According to r2SCAN+rVV10, a (110) thin film of barium telluride (BaTe) (with a thickness of about 10 Å) has an EA of 2.38 eV. According to DFT-LDA, the (010) surface of AlTlPAs in Pm, no. 6 (6.2 Å thick film) has an EA of 4.69 eV.